Calculated properties

MoRu2Ni (space group Imm2) / hybrid DFT (HSE06) / calculated energy gap: 0.00 eV
(100)-oriented orthorhombic CuLuO₃ surface (space group Pnma), 6.1 Å film / hybrid DFT (HSE06) / average nearest-neighbor distance: 1.883 Å / film thickness (nucleus to nucleus): 4.811 Å / minimum distance between any two atoms: 1.799 Å